Relaxed structures from a DFT study of interstitial H in amorphous In2O3 (in cells of 150 atoms)

They can include metastable forms and reference structures, such as a clean host or a free molecule. Learned potentials proposed many of the starting structures, and made any amorphous part.

A periodic cell (HIn60O90, charge +1), relaxed in r2SCAN:
151
Lattice="12.582 0 0 0 12.582 0 0 0 12.582" pbc="T T T"
O 6.128 0.878 0.04
O 10.7 1.072 0.113
In 6.17 5.779 0.241
In 3.509 8.074 0.23
O 10.803 3.648 0.419
In 4.991 11.447 0.411
O 3.048 12.37 0.38
O 7.718 8.39 0.454
O 0.398 9.909 0.451
In 11.552 11.78 0.468
In 8.661 3.847 0.636
In 9.512 6.922 0.8
O 6.303 3.704 0.858
O 4.107 6.029 0.919
O 11.927 6.541 0.862
O 1.369 4.548 1.002
O 8.903 11.534 0.977
O 4.817 9.482 1.398
O 8.392 2.006 1.631
O 1.207 1.714 1.745
In 5.661 1.94 1.821
In 11.647 2.357 1.796
O 9.973 8.894 1.909
O 2.216 8.209 1.964
O 9.136 5.348 2.084
O 6.496 6.356 2.201
In 1.018 6.451 2.223
In 6.582 8.493 2.288
O 4.901 12.439 2.331
O 11.431 11.393 2.475
In 0.404 9.76 2.62
In 2.754 0.307 2.659
O 2.126 10.909 2.836
O 3.774 2.323 2.86
In 9.152 10.934 2.945
In 1.923 3.477 2.996
In 4.482 6.092 3.07
O 12.405 3.831 3.174
In 3.572 9.439 3.295
O 7.051 10.291 3.318
O 2.503 5.495 3.362
O 12.415 7.866 3.398
O 10.82 1.52 3.502
In 8.676 1.865 3.625
O 4.971 8.006 3.723
O 6.445 1.721 3.771
In 7.968 5.621 3.823
O 8.056 7.783 3.908
In 10.269 8.138 3.858
In 6.027 12.074 4.054
O 8.365 12.515 4.246
In 11.966 12.558 4.246
O 5.612 4.856 4.341
O 1.461 0.47 4.546
O 8.928 3.672 4.548
O 10.095 6.151 4.631
O 12.545 10.539 4.655
In 4.957 2.872 4.772
In 11.228 4.404 4.766
O 9.552 10.048 4.787
O 4.068 11.069 4.767
O 2.634 3.277 5.085
O 2.288 8.805 5.099
In 7.207 9.192 5.263
O 0.353 5.555 5.402
In 0.518 7.615 5.459
In 1.906 10.943 5.506
O 11.175 8.242 5.927
O 4.619 1.136 5.962
O 6.62 11.223 5.95
O 7.838 5.684 6.085
O 10.765 12.496 6.13
In 2.376 1.558 6.234
In 11.051 10.3 6.331
In 8.514 12.305 6.337
In 1.975 4.77 6.401
In 5.718 5.622 6.384
O 5.654 7.951 6.375
O 3.639 5.946 6.549
In 9.552 6.934 6.539
O 6.168 3.432 6.597
In 8.363 3.658 6.629
O 10.78 3.643 6.726
In 3.443 8 6.775
In 4.66 11.564 6.817
O 8.369 8.593 6.937
O 2.612 12.282 7.086
O 0.414 10.828 7.172
O 8.792 1.643 7.319
In 11.104 1.58 7.505
O 1.25 7.672 7.475
O 3.593 9.903 7.534
O 0.671 1.728 7.656
O 3.286 2.88 7.804
In 5.216 1.998 7.881
In 6.785 8.077 8.145
O 0.856 4.683 8.201
O 8.471 11.418 8.152
O 10.347 6.506 8.367
O 6.057 6.043 8.462
In 0.423 9.304 8.548
O 10.857 9.686 8.464
In 1.096 12.349 8.576
O 5.322 12.482 8.586
O 8.692 4.176 8.705
In 11.165 4.613 8.675
O 3.256 7.589 9.142
O 11.611 0.126 9.199
In 1.828 3.1 9.268
O 5.852 9.54 9.304
O 10.728 2.629 9.421
In 8.512 2.167 9.498
O 6.372 2.323 9.518
In 1.301 6.446 9.537
In 3.71 9.62 9.571
In 10.016 11.316 9.607
In 6.915 11.536 9.622
H 3.322 0.741 9.701
In 9.997 8.116 9.684
O 1.678 10.63 9.741
In 4.519 6.121 9.846
O 7.929 7.418 9.828
O 2.423 0.987 9.976
In 7.627 5.362 9.97
O 12.515 8.034 10.034
O 2.797 4.907 10.177
O 8.581 0.219 10.447
O 12.11 5.429 10.376
O 8.585 9.831 10.431
In 11.689 1.496 10.896
O 5.774 4.8 10.925
O 0.747 2.865 11.142
In 6.748 8.827 11.18
O 10.887 10.751 11.437
In 5.852 2.722 11.495
O 8.151 2.708 11.511
O 5.224 7.408 11.508
O 3.521 9.871 11.624
O 6.362 10.887 11.586
O 1.864 6.985 11.841
O 10.344 7.978 11.767
In 1.789 11.009 11.847
O 0.531 0.11 11.876
O 8.233 5.63 12.052
In 12.502 8.061 12.09
O 3.744 2.861 12.152
In 2.098 1.576 12.288
In 2.944 4.819 12.283
In 12.313 4.753 12.253
In 8.377 0.73 12.522
In 9.296 9.787 12.459

A periodic cell (HIn60O90, charge -1), relaxed in r2SCAN:
151
Lattice="12.582 0 0 0 12.582 0 0 0 12.582" pbc="T T T"
O 10.652 1.118 0.075
In 6.151 5.78 0.236
In 3.512 8.084 0.238
In 4.949 11.417 0.3
O 3.058 12.424 0.342
O 7.758 8.36 0.413
O 10.757 3.699 0.539
O 0.366 9.874 0.489
In 11.47 11.817 0.504
In 8.62 3.812 0.635
O 6.286 3.703 0.837
In 9.517 6.887 0.804
O 4.092 6.046 0.916
O 11.91 6.537 0.901
O 1.359 4.607 1.047
O 8.999 11.544 0.961
O 4.854 9.482 1.398
O 8.266 1.948 1.624
O 1.241 1.76 1.718
In 5.734 1.897 1.792
In 11.706 2.364 1.794
O 9.985 8.865 1.887
O 2.277 8.188 2.01
O 9.062 5.33 2.08
O 6.462 6.388 2.186
In 1.039 6.466 2.235
In 6.621 8.516 2.21
O 4.949 12.42 2.259
O 11.46 11.385 2.505
In 2.778 0.321 2.601
In 0.444 9.778 2.645
O 2.183 10.909 2.663
O 3.821 2.329 2.808
In 9.189 10.938 2.948
In 1.964 3.499 2.963
In 4.485 6.177 3.082
O 12.435 3.806 3.223
O 7.113 10.285 3.245
In 3.601 9.478 3.292
O 10.819 1.471 3.443
O 2.536 5.528 3.383
O 12.453 7.87 3.418
In 8.694 1.844 3.612
O 6.454 1.705 3.776
In 7.956 5.617 3.833
O 5.069 8.097 3.767
In 10.303 8.143 3.849
O 8.075 7.77 3.87
In 6.066 12.045 3.979
O 5.605 4.9 4.339
O 8.365 12.503 4.262
In 12.003 12.552 4.268
O 1.496 0.456 4.49
O 8.914 3.658 4.529
O 10.121 6.146 4.612
In 4.952 2.891 4.714
O 9.697 10.039 4.722
O 0.075 10.543 4.676
O 4.053 11.119 4.719
In 11.276 4.419 4.8
O 2.65 3.298 5.03
O 2.33 8.772 5.132
In 7.032 9.07 5.182
O 0.405 5.536 5.47
In 0.566 7.595 5.49
In 1.97 10.902 5.638
O 6.614 11.109 5.843
O 4.559 1.199 5.908
O 11.225 8.233 5.938
O 7.844 5.689 6.083
O 10.748 12.475 6.098
In 2.351 1.562 6.163
In 11.095 10.305 6.332
In 5.704 5.607 6.408
O 5.626 7.894 6.411
In 8.434 12.269 6.365
In 2.021 4.697 6.474
In 9.575 6.947 6.512
O 6.179 3.451 6.561
In 8.38 3.656 6.614
O 3.628 5.949 6.646
O 10.742 3.656 6.72
O 8.345 8.585 6.808
In 4.711 11.632 6.765
In 3.442 8.01 6.902
O 2.674 12.345 7.122
O 0.445 10.881 7.212
O 8.798 1.627 7.307
O 3.591 9.98 7.442
In 11.091 1.549 7.484
O 0.616 1.715 7.471
O 1.248 7.684 7.546
O 3.237 2.994 7.721
In 5.179 2.064 7.841
O 5.891 0.067 8.137
In 6.859 8.057 8.118
O 8.546 11.321 8.131
O 0.813 4.663 8.25
O 10.378 6.5 8.327
O 6.052 6.051 8.481
O 10.89 9.666 8.451
In 0.452 9.363 8.601
In 1.176 12.455 8.639
O 8.683 4.172 8.698
In 11.143 4.595 8.695
O 11.615 0.134 9.192
O 3.312 7.8 9.192
In 1.843 3.125 9.306
O 5.954 9.527 9.252
O 10.718 2.615 9.411
In 8.469 2.154 9.469
O 6.323 2.453 9.491
In 1.248 6.47 9.542
In 3.776 9.937 9.576
In 10.054 11.298 9.601
In 6.92 11.508 9.573
In 10.067 8.077 9.688
O 7.987 7.373 9.798
O 1.598 10.681 9.802
In 4.502 6.248 9.854
H 4.306 11.645 9.878
O 2.143 1.194 9.988
In 7.586 5.328 9.971
O 2.783 5.002 10.142
O 12.493 8.062 10.059
O 8.559 0.202 10.398
O 12.025 5.486 10.405
O 8.661 9.78 10.419
In 11.732 1.495 10.879
O 5.717 4.846 10.927
In 6.806 8.809 11.131
O 0.631 2.997 11.288
O 10.915 10.754 11.444
In 5.782 2.747 11.468
O 8.133 2.697 11.487
O 5.26 7.441 11.535
O 6.464 10.863 11.6
O 3.452 9.855 11.721
O 10.354 7.94 11.775
O 1.84 6.971 11.863
In 1.747 11.016 11.905
O 0.48 0.109 11.976
O 8.217 5.603 12.046
O 3.697 2.936 12.091
In 12.492 8.052 12.12
In 2.095 1.582 12.16
In 12.268 4.75 12.276
In 2.892 4.873 12.266
In 8.351 0.71 12.47
O 6.103 0.88 12.536
In 9.332 9.761 12.452

A periodic cell (HIn60O90, charge -1), relaxed in HSE06:
151
Lattice="12.582 0 0 0 12.582 0 0 0 12.582" pbc="T T T"
O 10.653 1.131 0.039
In 6.152 5.766 0.235
In 3.521 8.084 0.232
In 4.936 11.417 0.298
O 3.047 12.418 0.333
O 7.756 8.384 0.416
O 0.378 9.86 0.477
In 11.457 11.846 0.499
O 10.775 3.711 0.582
In 8.636 3.818 0.629
O 6.269 3.692 0.828
In 9.491 6.905 0.796
O 4.1 6.04 0.901
O 11.935 6.543 0.896
O 8.995 11.546 0.971
O 1.354 4.609 1.051
O 4.858 9.487 1.391
O 8.282 1.97 1.621
O 1.244 1.771 1.714
In 5.722 1.894 1.795
In 11.722 2.376 1.815
O 9.977 8.841 1.889
O 2.303 8.192 2.003
O 9.046 5.35 2.064
O 6.459 6.389 2.177
In 1.067 6.492 2.209
In 6.612 8.509 2.21
O 4.936 12.412 2.256
O 11.472 11.38 2.483
In 2.768 0.319 2.591
In 0.441 9.792 2.63
O 2.183 10.905 2.689
O 3.814 2.324 2.814
In 9.185 10.933 2.95
In 1.969 3.502 2.979
In 4.495 6.166 3.073
O 12.449 3.755 3.288
O 2.545 5.525 3.345
In 3.603 9.476 3.283
O 7.118 10.266 3.254
O 10.809 1.436 3.409
O 12.474 7.885 3.418
In 8.692 1.838 3.603
O 5.052 8.086 3.741
O 6.44 1.68 3.764
In 7.988 5.613 3.841
In 10.317 8.135 3.845
O 8.081 7.758 3.883
In 6.065 12.026 3.964
O 5.581 4.892 4.349
O 8.37 12.501 4.259
In 11.999 12.552 4.261
O 1.489 0.463 4.466
O 8.865 3.64 4.534
O 10.142 6.14 4.628
In 4.96 2.883 4.717
O 9.728 10.026 4.698
O 0.073 10.56 4.664
O 4.063 11.108 4.716
In 11.338 4.454 4.847
O 2.65 3.302 5.047
O 2.329 8.783 5.155
In 7.043 9.065 5.185
O 0.452 5.558 5.496
In 0.577 7.611 5.501
In 1.962 10.904 5.611
O 6.621 11.118 5.83
O 4.544 1.216 5.919
O 11.232 8.229 5.939
O 7.851 5.685 6.081
O 10.738 12.459 6.094
In 2.342 1.556 6.151
In 11.109 10.3 6.321
In 5.711 5.613 6.407
O 5.637 7.896 6.401
In 8.442 12.268 6.363
In 2.052 4.693 6.499
In 9.575 6.949 6.52
O 6.173 3.456 6.572
In 8.375 3.655 6.616
O 10.746 3.673 6.723
O 3.639 5.961 6.652
In 4.703 11.63 6.749
O 8.34 8.573 6.808
In 3.445 8.016 6.917
O 2.656 12.324 7.085
O 0.442 10.849 7.201
O 8.804 1.63 7.305
O 0.583 1.656 7.397
In 11.076 1.544 7.482
O 3.636 9.972 7.458
O 1.253 7.693 7.563
O 3.228 2.975 7.742
In 5.176 2.065 7.844
O 5.841 0.058 8.144
In 6.849 8.068 8.117
O 8.526 11.347 8.142
O 0.84 4.648 8.262
O 10.362 6.487 8.337
O 6.047 6.072 8.479
O 10.88 9.665 8.463
In 0.44 9.361 8.611
In 1.155 12.452 8.601
O 8.649 4.158 8.704
In 11.168 4.595 8.697
O 11.593 0.132 9.187
O 3.326 7.798 9.2
In 1.881 3.152 9.349
O 5.966 9.527 9.26
O 10.728 2.623 9.398
In 8.461 2.158 9.478
O 6.309 2.411 9.507
In 1.262 6.477 9.554
In 3.781 9.941 9.579
In 10.032 11.299 9.608
In 6.894 11.527 9.57
In 10.056 8.08 9.693
O 7.986 7.383 9.787
O 1.584 10.693 9.785
In 4.518 6.262 9.869
H 4.284 11.643 9.901
O 2.058 1.202 9.974
In 7.589 5.348 9.964
O 12.509 8.056 10.067
O 2.795 5.023 10.157
O 8.535 0.209 10.404
O 12.055 5.469 10.406
O 8.667 9.775 10.44
In 11.752 1.491 10.857
O 5.735 4.849 10.917
In 6.81 8.827 11.134
O 0.626 2.997 11.307
In 5.785 2.749 11.472
O 8.141 2.702 11.492
O 5.28 7.444 11.541
O 10.897 10.776 11.457
O 6.43 10.873 11.583
O 3.425 9.844 11.717
O 10.358 7.938 11.775
O 1.85 6.97 11.878
In 1.733 11.014 11.883
O 0.478 0.104 11.985
O 3.674 2.936 12.04
O 8.213 5.603 12.044
In 12.498 8.046 12.12
In 2.082 1.576 12.161
In 12.267 4.751 12.284
In 2.886 4.87 12.279
In 8.36 0.725 12.473
In 9.343 9.764 12.46
O 6.109 0.894 12.554

A periodic cell (HIn60O90, charge +1), relaxed in r2SCAN:
151
Lattice="12.582 0 0 0 12.582 0 0 0 12.582" pbc="T T T"
O 6.127 0.85 0.007
O 10.687 1.077 0.105
In 6.148 5.745 0.232
In 3.507 8.057 0.232
In 4.991 11.417 0.405
O 3.057 12.352 0.352
O 10.772 3.654 0.465
O 7.744 8.378 0.473
O 0.391 9.894 0.452
In 11.541 11.782 0.466
In 8.638 3.83 0.631
O 6.295 3.691 0.845
In 9.517 6.909 0.801
O 4.088 6.013 0.908
O 11.902 6.545 0.868
O 1.345 4.584 1.018
O 8.925 11.53 0.974
O 4.824 9.46 1.405
O 8.297 1.984 1.629
O 1.241 1.725 1.696
In 5.705 1.91 1.813
In 11.699 2.355 1.781
O 9.991 8.9 1.919
O 2.218 8.21 1.962
O 9.114 5.337 2.077
O 6.482 6.357 2.182
In 1.02 6.452 2.213
In 6.583 8.477 2.302
O 4.921 12.424 2.304
O 11.437 11.384 2.473
In 2.751 0.317 2.588
In 0.411 9.755 2.617
O 3.807 2.308 2.843
O 2.129 10.915 2.822
In 9.183 10.912 2.939
In 1.952 3.474 2.966
In 4.476 6.093 3.062
O 12.433 3.8 3.198
In 3.574 9.443 3.292
O 7.07 10.271 3.332
O 2.506 5.497 3.355
O 12.438 7.858 3.411
O 10.813 1.504 3.455
In 8.686 1.855 3.614
O 4.961 8.001 3.733
O 6.437 1.691 3.8
In 7.969 5.607 3.816
O 8.069 7.769 3.91
In 10.29 8.122 3.857
In 6.058 12.053 4.021
O 8.377 12.498 4.225
In 11.961 12.565 4.236
O 5.635 4.861 4.314
O 1.459 0.467 4.52
O 8.917 3.661 4.537
O 10.126 6.135 4.623
In 4.953 2.878 4.748
O 12.537 10.544 4.654
O 4.08 11.108 4.735
In 11.277 4.406 4.785
O 9.549 10.034 4.801
O 2.675 3.275 5.046
O 2.294 8.84 5.103
In 7.259 9.202 5.275
O 0.404 5.529 5.455
In 0.546 7.592 5.47
In 1.886 10.969 5.499
O 11.199 8.237 5.923
O 6.616 11.261 5.972
O 4.645 1.191 6.087
O 7.859 5.701 6.073
O 10.755 12.497 6.113
In 2.344 1.571 6.195
In 5.736 5.681 6.343
In 11.077 10.304 6.327
In 8.525 12.318 6.326
O 5.686 7.979 6.37
In 2.035 4.729 6.459
O 3.655 5.984 6.5
In 9.575 6.932 6.527
O 6.172 3.511 6.57
In 8.384 3.672 6.616
O 10.765 3.654 6.727
In 3.456 8.027 6.769
In 4.645 11.594 6.76
O 8.398 8.594 6.956
O 2.639 12.305 7.065
O 0.43 10.895 7.19
O 8.79 1.646 7.306
In 11.114 1.577 7.495
O 1.269 7.709 7.481
O 3.656 9.919 7.546
O 0.658 1.746 7.559
O 3.213 3.077 7.713
In 5.132 2.246 7.873
In 6.809 8.062 8.149
O 0.841 4.69 8.246
O 8.495 11.434 8.15
O 10.327 6.475 8.363
O 10.875 9.687 8.448
O 6.061 6.046 8.451
In 0.458 9.353 8.545
In 1.192 12.433 8.641
O 8.634 4.137 8.701
In 11.198 4.608 8.682
O 5.296 12.32 8.714
O 3.266 7.578 9.137
O 11.642 0.146 9.191
In 1.812 3.078 9.294
O 5.882 9.496 9.342
H 4.571 12.568 9.311
O 10.722 2.632 9.412
In 8.491 2.139 9.476
O 6.304 2.178 9.5
In 1.291 6.459 9.56
In 3.735 9.591 9.581
In 10.081 11.322 9.589
In 10.046 8.1 9.67
O 1.732 10.636 9.742
In 7.049 11.398 9.703
In 4.519 6.097 9.836
O 7.961 7.413 9.836
O 2.362 1.123 9.932
In 7.643 5.362 9.974
O 12.505 8.073 10.019
O 2.79 4.906 10.189
O 8.615 0.205 10.448
O 12.06 5.493 10.402
O 8.594 9.839 10.412
In 11.699 1.503 10.894
O 5.784 4.762 10.888
O 0.672 2.936 11.224
In 6.767 8.755 11.205
O 10.895 10.737 11.432
In 5.827 2.696 11.483
O 8.119 2.696 11.483
O 5.222 7.368 11.508
O 3.543 9.858 11.634
O 6.403 10.822 11.639
O 1.847 7.004 11.827
O 10.331 7.979 11.761
O 0.516 0.079 11.874
In 1.788 10.981 11.852
In 2.131 1.529 12.119
O 8.221 5.62 12.053
In 12.486 8.053 12.084
O 3.75 2.862 12.163
In 12.28 4.742 12.256
In 2.916 4.793 12.289
In 8.382 0.722 12.515
In 9.298 9.785 12.451

A periodic cell (HIn60O90, charge +1), relaxed in HSE06:
151
Lattice="12.582 0 0 0 12.582 0 0 0 12.582" pbc="T T T"
O 6.138 0.857 0.028
O 10.698 1.08 0.081
In 6.15 5.727 0.24
In 3.513 8.052 0.223
O 3.054 12.338 0.334
O 0.398 9.888 0.439
In 4.987 11.42 0.407
O 10.791 3.662 0.507
O 7.738 8.394 0.469
In 11.545 11.794 0.458
In 8.656 3.833 0.623
O 6.283 3.676 0.841
In 9.492 6.928 0.793
O 4.091 6.001 0.898
O 11.922 6.554 0.861
O 1.339 4.585 1.019
O 8.912 11.529 0.984
O 4.828 9.467 1.397
O 8.329 2.005 1.623
O 1.243 1.725 1.693
In 5.676 1.909 1.813
In 11.707 2.349 1.797
O 9.973 8.879 1.919
O 2.242 8.222 1.951
O 9.094 5.359 2.057
O 6.475 6.36 2.179
In 1.05 6.486 2.177
In 6.576 8.473 2.3
O 4.904 12.42 2.302
O 11.452 11.371 2.452
In 2.738 0.319 2.579
In 0.414 9.771 2.607
O 2.13 10.919 2.829
O 3.79 2.304 2.855
In 9.176 10.916 2.942
In 1.946 3.478 2.987
In 4.477 6.093 3.057
O 12.44 3.728 3.268
O 2.506 5.498 3.314
In 3.575 9.452 3.282
O 7.072 10.258 3.34
O 10.792 1.448 3.412
O 12.456 7.878 3.403
In 8.679 1.852 3.604
O 4.947 8.003 3.707
O 6.416 1.676 3.782
In 7.998 5.608 3.82
O 8.076 7.761 3.915
In 10.299 8.125 3.852
In 6.054 12.039 4.009
O 8.372 12.504 4.233
In 11.955 12.561 4.233
O 5.6 4.86 4.322
O 1.448 0.469 4.517
O 8.874 3.646 4.543
O 10.145 6.134 4.633
O 12.539 10.56 4.65
O 4.089 11.114 4.734
In 4.956 2.874 4.75
In 11.334 4.445 4.827
O 9.575 10.03 4.779
O 2.671 3.281 5.068
O 2.301 8.862 5.1
In 7.258 9.193 5.271
O 0.446 5.558 5.474
In 0.554 7.618 5.467
In 1.88 10.98 5.485
O 11.202 8.241 5.917
O 6.616 11.267 5.96
O 4.633 1.218 6.114
O 7.865 5.702 6.069
O 10.748 12.494 6.116
In 2.334 1.572 6.195
In 5.739 5.691 6.337
In 11.086 10.305 6.322
In 8.519 12.326 6.333
O 5.694 7.977 6.36
In 2.061 4.74 6.482
O 3.662 6.005 6.501
In 9.576 6.938 6.527
O 6.168 3.527 6.569
In 8.381 3.677 6.618
O 10.778 3.668 6.731
In 3.452 8.04 6.761
In 4.644 11.6 6.753
O 8.385 8.582 6.944
O 2.631 12.297 7.044
O 0.424 10.883 7.191
O 8.797 1.653 7.306
In 11.108 1.578 7.498
O 0.645 1.729 7.538
O 1.285 7.746 7.463
O 3.696 9.911 7.554
O 3.204 3.086 7.732
In 5.127 2.29 7.874
In 6.804 8.059 8.143
O 8.498 11.446 8.156
O 0.866 4.701 8.265
O 10.321 6.461 8.361
O 6.044 6.061 8.455
In 0.455 9.348 8.547
O 10.87 9.68 8.461
In 1.183 12.431 8.624
O 8.584 4.119 8.704
In 11.23 4.614 8.683
O 5.32 12.278 8.704
O 11.63 0.148 9.192
O 3.254 7.564 9.162
In 1.818 3.089 9.313
O 5.884 9.466 9.35
H 4.615 12.56 9.301
O 10.726 2.643 9.402
In 8.476 2.136 9.478
O 6.278 2.157 9.505
In 1.309 6.459 9.612
In 3.737 9.576 9.578
In 10.075 11.32 9.593
In 10.042 8.092 9.67
O 1.727 10.639 9.727
In 7.054 11.385 9.706
O 7.966 7.412 9.822
O 2.321 1.129 9.92
In 4.523 6.103 9.857
In 7.634 5.371 9.971
O 12.518 8.064 10.019
O 2.802 4.907 10.228
O 12.079 5.475 10.412
O 8.583 9.842 10.427
O 8.601 0.209 10.453
In 11.706 1.502 10.878
O 5.791 4.758 10.888
O 0.668 2.926 11.228
In 6.764 8.756 11.206
O 10.87 10.753 11.445
In 5.837 2.691 11.488
O 8.122 2.694 11.484
O 5.238 7.359 11.52
O 3.516 9.831 11.617
O 6.361 10.819 11.62
O 1.839 7.016 11.845
O 10.327 7.982 11.757
In 1.784 10.971 11.834
O 0.518 0.067 11.871
O 8.214 5.615 12.05
In 2.124 1.511 12.108
In 12.481 8.056 12.08
O 3.747 2.834 12.156
In 12.28 4.742 12.269
In 2.928 4.755 12.317
In 8.392 0.732 12.521
In 9.293 9.792 12.456

A periodic cell (HIn60O90, charge +1), relaxed in r2SCAN:
151
Lattice="12.582 0 0 0 12.582 0 0 0 12.582" pbc="T T T"
O 10.786 1.039 0.095
O 6.269 0.89 0.158
In 3.496 7.978 0.246
O 10.728 3.692 0.253
In 6.16 5.76 0.285
O 0.355 9.829 0.443
O 7.705 8.416 0.45
In 5.189 11.446 0.453
In 11.624 11.752 0.5
In 8.636 3.928 0.622
In 9.517 6.955 0.801
O 6.408 3.683 0.92
O 11.909 6.521 0.894
O 4.112 5.974 0.976
O 8.849 11.562 0.993
O 1.383 4.529 1.076
O 4.835 9.509 1.359
In 5.312 2.05 1.728
O 8.922 2.106 1.662
O 1.511 1.592 1.807
In 11.192 2.416 1.809
O 9.941 8.92 1.918
O 2.221 8.155 1.968
O 9.12 5.401 2.091
O 6.462 6.366 2.238
O 4.734 12.518 2.226
In 0.994 6.417 2.274
In 6.559 8.491 2.293
O 2.156 10.944 2.386
O 11.406 11.392 2.507
In 0.426 9.774 2.621
In 9.153 10.935 2.942
In 2.751 0.278 3.002
In 1.791 3.426 3.009
O 12.232 3.874 3.027
In 4.435 6.098 3.144
O 3.79 2.442 3.183
In 3.528 9.504 3.214
O 7.026 10.331 3.252
O 2.471 5.452 3.432
O 12.393 7.891 3.38
O 6.463 1.666 3.555
O 10.831 1.542 3.665
In 8.636 1.869 3.658
O 4.909 8.054 3.698
In 7.947 5.636 3.844
O 8.027 7.811 3.911
In 10.248 8.142 3.86
In 6.016 12.091 3.944
O 8.344 12.519 4.256
In 11.945 12.526 4.293
O 5.669 4.87 4.361
O 8.849 3.683 4.56
O 10.06 6.155 4.635
O 3.972 11.241 4.609
O 1.435 0.306 4.676
O 12.576 10.496 4.673
In 5.213 2.837 4.782
In 11.243 4.414 4.762
O 9.511 10.063 4.803
O 2.302 8.878 5.018
O 1.861 3.183 5.112
In 7.241 9.222 5.268
O 0.274 5.654 5.404
In 0.495 7.701 5.427
In 1.874 10.9 5.71
O 4.624 1.171 5.93
O 11.137 8.271 5.925
O 6.584 11.216 5.873
O 7.836 5.698 6.141
O 10.749 12.473 6.164
In 2.363 1.582 6.252
In 8.499 12.324 6.34
In 1.884 4.796 6.377
In 5.709 5.585 6.411
O 3.612 5.917 6.398
O 5.646 7.914 6.351
In 11.019 10.31 6.379
O 6.229 3.393 6.627
In 9.559 6.932 6.556
In 8.425 3.684 6.666
O 10.777 3.68 6.737
In 3.444 7.971 6.68
In 4.673 11.594 6.764
O 8.358 8.59 6.962
O 0.379 10.925 7.249
O 2.676 12.324 7.151
O 8.83 1.648 7.333
O 1.288 7.786 7.384
O 3.591 9.894 7.438
In 11.143 1.578 7.522
O 0.672 1.74 7.68
O 3.313 2.973 7.692
In 5.177 1.98 7.923
In 6.753 8.032 8.124
O 8.541 11.392 8.126
O 0.891 4.714 8.264
O 10.349 6.523 8.391
O 6.027 5.996 8.481
O 10.876 9.677 8.502
O 5.494 12.473 8.467
In 0.441 9.335 8.553
O 8.711 4.175 8.749
In 11.187 4.633 8.721
In 1.224 12.458 8.719
O 3.253 7.491 9.098
O 11.667 0.136 9.274
In 1.875 3.06 9.258
O 5.821 9.496 9.286
O 10.766 2.635 9.429
In 8.542 2.154 9.501
O 6.385 2.319 9.527
In 3.688 9.542 9.505
In 1.339 6.401 9.636
In 10.064 11.344 9.624
In 6.979 11.49 9.584
In 9.936 8.136 9.677
O 1.747 10.635 9.717
O 7.889 7.407 9.819
In 4.516 6.06 9.892
O 2.341 1.171 10.045
In 7.613 5.348 9.988
O 0.078 8.064 10.056
O 2.861 4.782 10.266
O 12.095 5.481 10.425
O 8.584 9.831 10.404
O 8.603 0.22 10.455
In 11.776 1.528 10.91
O 5.782 4.745 10.973
H 3.641 0.026 11.176
In 6.729 8.787 11.166
O 0.727 2.943 11.301
In 5.944 2.68 11.514
O 8.174 2.707 11.524
O 5.232 7.343 11.533
O 10.86 10.783 11.477
O 6.382 10.854 11.526
O 3.429 9.636 11.568
O 10.336 7.996 11.75
In 1.798 10.86 11.839
O 1.859 6.834 11.869
O 0.647 0.013 12.004
O 8.2 5.685 12.051
In 12.483 7.986 12.09
O 3.456 12.362 12.105
In 2.103 1.57 12.287
In 12.35 4.731 12.291
In 2.96 4.734 12.365
O 3.888 2.77 12.505
In 9.265 9.822 12.455
In 8.475 0.785 12.555
